First-principles data

[PET-OMAD-S+D3(BJ) (machine-learned potential)] Zn2Cd3MgTe6 (P3m1, #156): formation energy = -0.3 eV/atom
[PET-MAD-S 1.6 (machine-learned potential)] Cd2Zn2S2TeSe (P4/mmm, #123): formation energy = -0.4 eV/atom
[GGA-PBEsol] CdAuSc (P4/mmm, #123): formation energy = -0.5 eV/atom
[vdW-DF2] Ag2Au4Y (I4/mmm, #139) (remark: doubtful: it includes the strain energy of another functional's geometry): formation energy = -0.3 eV/atom